Cu2SiS3 in Cmc21, gap: HSE06, wavelength: 589, thickness: 500; r²SCAN with independent particles and HSE06's gap, where absorption reaches 1 per μm (remark: by direct transitions alone, 0.51 eV above the indirect gap); photon energy at which absorption reaches 1 per μm: 3.00 eV